Simulation summary

Within ωB97M-V//r2SCAN+rVV10, TiCl4 adsorbed on the bare a-Al2O3 surface (a = amorphous) (undissociated, 0.90 molecules/nm²) (remark: not checked against measurements; one small patch, and a learned potential made the glass; at best metastable, as a reacted form is lower in r2SCAN+rVV10) is found to have an adsorption energy, negative when adsorption is favourable of -2.47 eV.